GW (G₀W₀@PBE) predicts that ordered Sc$_{0.5}$In$_{0.5}$N [R$\bar{3}$m] (+1.6% biaxial strain in the (0001) plane) has a calculated band gap of 2.78 eV. HSEsol gives BePb$_{2}$S$_{2}$Se [P3m1] a calculated band gap of 0.22 eV. HSE03 predicts that W2Nb2Se7Te [Pm] has a calculated band gap of 0.00 eV. DFT (PBE) gives ordered Mg$_{0.5}$Cd$_{0.5}$S [R$\bar{3}$m] (+1.5% biaxial strain in the (0001) plane) a calculated band gap of 1.31 eV.